Calculated properties

zinc-blende GaP (space group F-43m), Zr on Ga's site, charge +1, no free-carrier scattering, 1e20 defects/cm³ | r2SCAN + T-matrix and Boltzmann transport (remark: this method missed its lab check on dopants that give free carriers; the defect's scattering is probably a little low) | phonon thermal conductivity at 300 K with mean free paths limited to 20 nm by boundary scattering: 6.00 W/mK | phonon thermal conductivity at 300 K with mean free paths limited to 100 nm by boundary scattering: 12.4 W/mK | phonon thermal conductivity at 300 K with mean free paths limited to 1000 nm by boundary scattering: 22.6 W/mK
wurtzite ZnO (space group P63mc), Sc on Zn's site | HSE06 | nearest-neighbour Sc–O distance, charge state +1: 1.98 angstrom | off-centre displacement of the Sc atom at charge +1: 0.03 angstrom
Ge-H cleavage in GeH(GeH$_{3}$)$_{2}$-H by F⁻ (Ge cluster model, aqueous), 2 additional explicit water molecules, 1 M etchant, direct pathway without adduct formation | ωB97M-V/C-PCM//B3LYP-D4 (remark: this method missed its lab check; the change with temperature is unreliable; ωB97M-V's barriers for Ge and SiGe are far above those from measured etch rates) | log10 k (Eyring, per bond, k in s⁻¹, 80 °C, 1 M etchant): -13.5
gas-phase dissociative ionization e⁻ + BMe2(NH2) → BMe(NH2)⁺ + CH3 + 2 e⁻ | PBE0-D3(BJ)//ωB97X-D3(BJ) (remark: not checked against measurements) | E$_{th}$ (thermochemical, 0 K): 10.46 eV
Ruddlesden-Popper Sr3Ti2O7 with 2 Al for Ti and 1 O vacancy in 2 formula units, lowest arrangement found, stress-free, space group Cmmm, the ideal Ruddlesden-Popper cell's axes a ≤ b | r2SCAN+rVV10 (remark: not checked against measurements) | a: 3.808 angstrom | b: 3.808 angstrom | lattice parameter c: 20.317 angstrom | V/Z: 147.32 Å3 | mean metal–anion–metal bridging angle between octahedra: 167.8 degrees
clean W(110) surface, inhibitor layer of HCOOH (bound by HCOOH → CHO2* + ½ H2), 1.48 nm² of surface per supercell | RPBE//r2SCAN+rVV10 (remark: r2SCAN+rVV10 missed its lab check on layers' densities and losses; its electronic state is in doubt; the full layer is bonded otherwise than a lone molecule) | saturation coverage, until sites run out or further molecules gain over 1.8 eV less than the first: 7.4 molecules per nm²
Ru(0001)-(2×2) with 0.25 ML of O in hcp sites, Cl atom (bonded to 3 Ru of the surface; one of 2 alike) of reacted PCl3 (split into ClP (on O and Ru) and 2 × Cl (on Ru)), adsorbate coverage of 0.99 per nm² | PBEsol ΔSCF on r2SCAN+rVV10 geometries (remark: not checked against measurements; other products may be lower) | ΔBE(Cl 2p3/2) vs. Cl bonded to P in PCl$_{3}$(g) (adsorbate-free surface work function Φ added): -2.50 eV
COOH adsorbed on Mo(110) already carrying 10.7 O adatoms per square nanometre, slab area 1.12 × 10⁻¹⁴ cm² per cell | r2SCAN+rVV10//rev-vdW-DF2 (remark: the same calculation in rev-vdW-DF2 missed its lab check on clean surfaces; the layer has a lower arrangement that the search missed) | formation energy relative to H$_{2}$O(g), CH$_{4}$(g) and H$_{2}$(g): 0.71 eV | shift in adsorption energy vs. the clean surface (positive if weaker): 0.10 eV
isolated neutral Br–Xe atom pair, lowest state found, φ defined by V(r) = (Z_1Z_2e²/4πε_0r)φ(r) | scalar-relativistic r2SCAN (remark: not checked against measurements) | screening function φ(0.3 Å): 0.121 | screening function φ(0.35 Å): 0.0967 | screening function φ(0.4 Å): 0.0765 | screening function φ(0.45 Å): 0.0609 | screening function φ(0.5 Å): 0.0497 | screening function φ(0.6 Å): 0.0345
bare Ti(0001), etch step CF4(g) → CF3 (on 3 Ti) + F (on 3 Ti) (CF4 breaking its C-F bond), 1.19 nm² cell | RPBE//r2SCAN+rVV10 (remark: not checked against measurements; its electronic state is in doubt; r2SCAN+rVV10's magnetism here may be an artefact) | E$_{a}$ from the adsorbed state: 0.94 eV | saddle-point energy relative to the separated reactants: 1.03 eV | activation energy of the reverse reaction: 3.53 eV | overall activation barrier (maximum energy increase from any state to a subsequent one): 1.03 eV
cobalt at the coincidence-lattice interface between the (111) face of Cu and the (0001) face of Ru, solute coverage 1 atom per 0.72 nm², 13:12 coincidence cell, 16.1° rotation, Ru strained -2.7% and -2.7% | r2SCAN (remark: this method missed its lab check; an idealized interface, with no sites tried inside the Ru; the conductor would break within itself first) | effect of solute on work of separation, per solute atom, Rice-Wang (positive = cohesion-enhancing, negative = embrittling), Ru-side fracture surface carrying the solute: 0.69 eV | change in work of separation per unit area (solute on the Ru fracture surface): 0.15 J/m2
TiN(001)–monoclinic HfO$_{2}$(010)–TiN(001) sandwich structure, O atom (bonded to 4 Hf at 2.13 to 2.46 Å and 1 Ti at 2.30 Å; 2.2 Å into the monoclinic HfO2(010) from the electrode's outer plane) in a stack | PBEsol ΔSCF on r2SCAN geometries (remark: atoms' shifts narrowly missed their lab check; one small model of the interface; the stack has a lower, rebuilt form; the oxide's binding energies are probably too high) | O 1s binding energy relative to the Fermi level, calibrated to one measured line: 531.85 eV
pristine TiN(100), reaction HBpin → C6H12BO2* + H* (by C-H scission, with the H going to the surface's N; HBpin = pinacolborane), 1.16 nm² of surface per supercell | rev-vdW-DF2//r2SCAN+rVV10 (remark: not checked against measurements) | reaction energy to the adsorbed products, relative to the separated reactants: -0.17 eV
gas-phase N$_{2}$H$_{4}$ activation by MoCl$_{4}$ through oxidative addition to yield Mo(NH$_{2}$)$_{2}$Cl$_{4}$ | PBE0-D3(BJ)//ωB97X-D3(BJ) (remark: the same calculation in ωB97M-V missed its lab check on transition metals' reaction enthalpies; the path may end in a higher isomer of the product) | heat of reaction ΔH at 298 K: -69.6 kJ/mol
RhSi thermal ALD with sequential Rh(CH$_{2}$CHCH$_{2}$)$_{3}$ and SiH$_{3}$Cl pulses on Si-terminated RhSi(011) (MnP-type cell with b < a < c), doses: 10 Pa for 2 s then 100 Pa for 10 s, with 5 s purges | a mean-field microkinetic model on RPBE//rev-vdW-DF2 (worse than guessing on published processes) (remark: this model missed its lab check; growth from the precursor alone may be false; the precursor already loosens a ligand as it lands; the model has no sink for the precursor's carbon, so any that stays limits growth; some by-products' volatility is assumed; no growth of RhSi, with solid C favoured; that may be false, as this functional puts deposition too far uphill; not yet steady) | net Rh GPC at 100 °C: 0.015 atoms/nm² | net Si GPC at 100 °C: 0.015 atoms/nm² | net Rh GPC at 200 °C: 0.020 atoms/nm² | net Si GPC at 200 °C: 0.011 atoms/nm²
diamond cubic elemental silicon, substitutional tantalum atom, charge state +1, off-center Ta, free-carrier scattering neglected, defect concentration 1×10²⁰ cm⁻³, 300 K, RTA | PBEsol (partly with r2SCAN force constants) + T-matrix and Boltzmann transport (remark: the same calculation in r2SCAN missed its lab check on dopants that give free carriers; from a small supercell, whose images affect the defect strongly) | cut-off frequency below which phonon modes account for 50% of the lattice heat conduction: 1.0 THz | phonon mean free path at 50% cumulative thermal conductivity: 1200 nm
wet-etch step in which aqueous HF$_{2}$⁻ breaks the Ti-O bond of the TiO$_{2}$ cluster model Ti(OH)$_{2}$F-OTi(OH)$_{3}$, with 3 extra explicit water molecules and 1 M etchant, route where the new group first attaches to the metal | LC-ωPBE-D3(BJ)/SMD//B3LYP-D4 (remark: this method missed its lab check; the change with temperature is unreliable; the metal has fewer neighbors than in many solids, so may react far more easily than its film; the metal may hold too few waters; ωB97M-V's barriers on metals are below measured ones; forms with a further bridge, which can be much lower, were left out) | log10 k (Eyring, per bond, k in s⁻¹, 80 °C, 1 M etchant): 4.8
AlH$_{2}$Br → AlHBr + H (gas phase) | ωB97M-V//ωB97X-D3(BJ) (remark: not checked against measurements) | D_0: 3.58 eV
vacancy-compensated Mn-doped Pca2₁ Hf$_{0.5}$Zr$_{0.5}$O$_{2}$, Mn on 6.25% of cation sites and vacancies on 3.12% of O sites, no applied stress, one quasirandom Hf$_{15}$Zr$_{15}$Mn$_{2}$O$_{62}$ supercell, single-domain homogeneous reversal, Pbcm-mediated, O crossing from one side of the cation planes to the other | r2SCAN+rVV10 | volume per cation site (TS): 32.93 Å3 | calculated E$_{g}$ (at the transition state): 2.27 eV
interfacial Ni at coincident Mo(001)/TiN(001), Γ = 1/0.79 atoms/nm², 8:9 interface supercell, twisted by 45°, TiN lattice strained -0.7% and -0.7% | r2SCAN (remark: not checked against measurements; an idealized interface, with no sites tried inside the TiN) | surface segregation energy, substitutional solute in bulk Mo to the Mo fracture surface, negative if bound: -1.50 eV
the gas-phase dissociative electron attachment e⁻ + Zn(NEtMe)2 → Zn(NEtMe) + NEtMe⁻ | B2GP-PLYP-D3(BJ)//ωB97X-D3(BJ) (remark: not checked against measurements) | E$_{th}$ (thermochemical, 0 K): 2.50 eV
amorphous InGaZnO4 (cooled at 3 K/ps), 96 O atoms, defect-free, quenched sample 8 | r2SCAN with semicore states (remark: such values missed their lab check; a learned potential made the glass) | mean absolute ¹⁷O quadrupolar coupling constant C_Q over all sites: 3.33 MHz | ⟨abs(C_Q)⟩ of ¹⁷O over the 37 sites with 3 metal–O bonds each: 4.53 MHz | ⟨abs(C_Q)⟩ of ¹⁷O over the 58 sites with 4 metal–O bonds each: 2.55 MHz
Cu$_{2}$O(100) with bridging OH at an areal density of 5.6/nm², standing in for copper's native oxide, reaction Mo(MeCp)(CO)2(NO) → C8H6MoNO3* + H* (by C-H scission; Mo(MeCp)(CO)2(NO) = dicarbonyl(methylcyclopentadienyl)(nitrosyl)molybdenum), 1.43 nm² of surface per supercell | optB88-vdW//r2SCAN+rVV10 (remark: not checked against measurements) | ΔE$_{rxn}$ (separated reactants → adsorbed products, surface annealed): -0.11 eV
gas-phase dissociative electron attachment e⁻ + TaMeCl4 → TaMeCl3 + Cl⁻ | r2SCAN-D4//ωB97X-D3(BJ) (remark: not checked against measurements) | E$_{th}$ (thermochemical, 0 K): 0.40 eV
amorphous SiO2 with 1.4 free OH per nm², reaction Si* + TaCl5(g) → [1 Ta in Si's place, with 1 Cl adsorbed]* + SiCl4(g) at a top Si atom (originally bonded to 4 O), 1.45 nm² cell | r2SCAN+rVV10 (remark: not checked against measurements; one patch of a glass that a learned potential made; the site is in a strained three-membered ring; the surface is metastable, as it has a lower form) | ΔE of the conversion reaction: -0.25 eV
Se monovacancy in 2% biaxially tensile-strained freestanding single-layer 2H-WSe$_{2}$ | r2SCAN+rVV10 (remark: not checked against measurements) | neutral defect formation energy relative to bulk Se: 3.29 eV | formation energy of the neutral defect under W-rich conditions: 2.49 eV | formation energy of the neutral defect under Se-rich conditions: 3.29 eV
a free-standing (111) film of 2 cation layers cut from polar orthorhombic (Pca21) Hf0.5Zr0.5O2, polar axis c, Hf and Zr in alternate planes, bare | HSE06 on r2SCAN+rVV10 geometries (remark: not checked against measurements; the k-mesh can miss a band edge) | bulk-based EA of the positively polarized surface: 1.87 eV | E$_{ea}$ relative to the bulk conduction-band edge (negatively polarised face): 2.68 eV
isolated neutral S–Ge atom pair, lowest-energy electronic state found | scalar-relativistic r2SCAN | E$_{HOMO}$ at R = 1.8 Å: -6.92 eV
scission of surface-bound CNC(CH2)NC into surface-bound CH2CNC and CN on Ni(111) | harmonic transition-state theory on rev-vdW-DF2 (remark: this method missed its lab check on barriers) | log10 of the forward rate constant in s⁻¹ at 200 °C: -1.5 | log10 of the forward rate constant in s⁻¹ at 300 °C: 1.0 | log10 of the forward rate constant in s⁻¹ at 400 °C: 2.8 | lg(k$_{rev}$/s⁻¹) at 300 °C, site-normalised, unit coverages: 7.0
MoN (molybdenum mononitride) (space group Pnma, #62), vacancy-mediated cobalt diffusion, Mo-site substitution plus Mo vacancy, b < c < a cell convention, element-rich limits at the elemental phases or spontaneous vacancy onset, ignoring other compounds | PBEsol on r2SCAN geometries (remark: the same calculation in r2SCAN missed its lab check; the perfect host can distort, which makes this less sure; diffusion in real samples may be far faster) | activation energy of diffusion with equilibrium vacancies, Mo-rich: 3.42 eV | activation energy of diffusion with equilibrium vacancies, N-rich: 2.35 eV
C$_{2}$H$_{2}$/Ti$_{5}$Si$_{3}$(0001) with mixed Si/Ti termination | rev-vdW-DF2 (remark: this method missed its lab check; the program warned about an electronic state) | energy of adsorption (negative = exothermic): -4.37 eV | E$_{form}$ using CH$_{4}$ gas and H$_{2}$ gas as references: 0.13 eV
Mo$_{3}$Al (space group Pm$\bar{3}$n, #223), freestanding 0.68-nm-thick (100)-oriented thin film, 5 atomic planes ending in Al/Mo at each surface, along whichever <100> direction in the film plane conducts better, 300 K | PBEsol on rescaled r2SCAN geometries (remark: not checked against measurements; functionals differ widely on its moments) | ballistic-limit G/W (chemical potential shift Δμ = -0.2 eV): 8.77 G₀/nm | ballistic-limit G/W (chemical potential shift Δμ = -0.1 eV): 7.64 G₀/nm | ballistic-limit G/W (chemical potential shift Δμ = +0.1 eV): 7.86 G₀/nm | ballistic-limit G/W (chemical potential shift Δμ = +0.2 eV): 8.03 G₀/nm